Simulation summary

PET-OMat-S (machine-learned potential) gives an isolated sheet of TiSeTe a mean in-plane Young's modulus of the sheet of 38.28 N/m.
PET-OMat-S (machine-learned potential) predicts that In2GaAlSbAs3 (Cm) (-3% uniaxial strain along [100]) has an energy relative to the unstrained cell of 7.008 meV/atom and a uniaxial stress, positive in tension of -2.646 GPa.
LDA predicts that HfNb$_5$N$_6$ (No. 155) has a formation energy of -1.7 eV/atom.
PBEsol gives CoNiO2 (R-3m) (-0.75% uniaxial strain along [0001]) a lattice constant a of 2.855 Å, a lattice constant c of 14.94 Å, a density of 7.068 g/cm³, a mean distance to the nearest neighbour of 2.058 Å, a shortest distance from Ni to its first shell of neighbours of 2.050 Å and a longest distance from Ni to its first shell of neighbours of 2.050 Å.
HSE06 predicts that 2H-CuGaO$_2$ (No. 194) has a calculated band gap of 2.4 eV. Experiment gives CuGaO2 (phase not stated) an optical gap of 3.6 eV (direct absorption edge, at F and L points).
LDA gives α-cristobalite-like CO$_2$ a lowest optical phonon at the zone centre (negative if imaginary) of 174.2 cm⁻¹.
EAM (force field) predicts that Ni$_3$Cu$_3$Al$_2$ (No. 115) has an elastic constant C44 of 44.78 GPa, a Poisson's ratio (Hill average) of 0.326, a longitudinal speed of sound in a polycrystal of 3.720 km/s, a transverse speed of sound in a polycrystal of 1.891 km/s and an elastic Debye temperature of 270.6 K.
PBEsol gives WFe (No. 65) (+2% strain along the [001] axis, no transverse cell relaxation) a mean distance to the nearest neighbour of 2.604 Å, a shortest distance from Fe to its first shell of neighbours of 2.604 Å and a longest distance from Fe to its first shell of neighbours of 3.131 Å.